formula  system  theory  remark  result
one Ta atom on free-standing monolayer h-BN with a four-atom hole (one B and its three neighbours)  at the transition state for passing through  r2SCAN+rVV10  -  sheet distortion energy (E_dist) 0.10 eV
one S atom on free-standing pristine hexagonal bilayer SiO2  at the transition state for passing through  r2SCAN+rVV10  -  E_def(sheet) 0.11 eV; net spin magnetisation 2 μ_B
one K atom on a free-standing pristine TaS2 monolayer with the trigonal prismatic 1H structure  at the transition state for crossing the sheet  rev-vdW-DF2  -  sheet distortion energy (E_dist) 6.32 eV
single K atom on freestanding monolayer 1H-WSe2 with one W and three adjacent Se atoms removed from the upper face  at the transition state for crossing the sheet  r2SCAN+rVV10  -  sheet distortion energy (E_dist) 1.84 eV
one Pd atom on free-standing monolayer 1H-WSe2 with one W vacancy  at the transition state for passing through  r2SCAN+rVV10  -  sheet distortion energy (E_dist) 0.28 eV
single Mn atom on freestanding monolayer 1H-WSe2 with one W and three adjacent Se atoms removed from the upper face  at the transition state for crossing the sheet  r2SCAN+rVV10  -  sheet distortion energy (E_dist) 1.08 eV
single Y atom on freestanding pristine hexagonal bilayer SiO2  at the transition state for crossing the sheet  r2SCAN+rVV10  the path didn't fully converge  sheet distortion energy (E_dist) 1.10 eV
one Ru atom on free-standing monolayer 1H-MoS2 with one S vacancy in the upper face, at 6% biaxial tension  at the transition state for passing through  r2SCAN+rVV10  -  sheet distortion energy (E_dist) 1.99 eV
individual In atom on a free-standing 1H-MoTe2 monolayer in which O occupies one Te site of the upper Te plane  at the transition state for crossing the sheet  r2SCAN+rVV10  -  sheet distortion energy (E_dist) 4.16 eV
one V atom on a free-standing 1H-MoS2 monolayer with a top-bottom S vacancy pair at the closest possible separation  at the transition state for crossing the sheet  r2SCAN+rVV10  -  sheet distortion energy (E_dist) 5.95 eV
one Ta atom on free-standing pristine monolayer 1H-WSe2  at the transition state for passing through  r2SCAN+rVV10  the highest hop lies on one face, not in the crossing  sheet distortion energy (E_dist) 1.13 eV
one Co atom on free-standing nanoporous graphene with a H-terminated one-ring pore (6 C atoms removed, 6 rim atoms each bonded to one H)  at the transition state for crossing the sheet  r2SCAN+rVV10  -  sheet distortion energy (E_dist) 1.19 eV